Within DFT (r2SCAN), the (110) surface of MoSi2-type Ti2Pd in I4/mmm is found to have a work function of 4.08 eV.
Within DFT (r2SCAN), InPd3Ti in No. 15 is found to have a formation energy of -0.61 eV per atom.